First-principles data

When a suspended (110)-oriented film, 0.91 nm in thickness, of MoSi2 (I4/mmm) ([1-10] transport, 4 ML slab, 300 K) is calculated with PBEsol on rescaled r²SCAN geometries (remark: not checked against measurements), the conductance per unit width in the ballistic limit (Fermi energy shifted by -0.2 eV) is 5.90 G₀/nm, the conductance per unit width in the ballistic limit (Fermi energy shifted by -0.1 eV) is 6.07 G₀/nm, the conductance per unit width in the ballistic limit (Fermi energy shifted by +0.1 eV) is 5.80 G₀/nm and the conductance per unit width in the ballistic limit (Fermi energy shifted by +0.2 eV) is 6.94 G₀/nm.

We ran PBE0-D3(BJ)//ωB97X-D3(BJ) on ClCO → CCl + O (gas phase) (remark: not checked against measurements) and found that its ΔE_diss(0 K) is 7.29 eV.

When HfI4 adsorbed on a full inhibitor layer of ethanol (bound by EtOH + OH* → C2H5O* + H2O; 5.9 per nm²) on amorphous HfO2 film surface with an areal OH density of 6.7/nm² (supercell area 1.19 nm², p_gas = 10 Pa) is calculated with transition-state theory on ωB97M-V//r²SCAN+rVV10 (remark: not checked against measurements; one patch of a glass that a learned potential made; with estimated vibrations), the lg θeq for molecular adsorption at 250 °C, with no reactions considered is -6.5.

We ran ωB97M-V//r²SCAN+rVV10 with a CCSD(T) cluster correction on the etch step (*Si)2SiCl2 + HCl(g) → (*Si)SiCl3 + *SiH (HCl breaking the Si-Si back bond; once the site has reacted with 1 HCl) on Si(111), with one H on each top Si atom (1.15 nm² cell) (remark: r2SCAN+rVV10 missed its lab check on barriers) and found that its activation energy from the adsorbed state is 2.06 eV, its energy of the TS referenced to the separated reactants is 1.87 eV and its reverse barrier is 2.30 eV.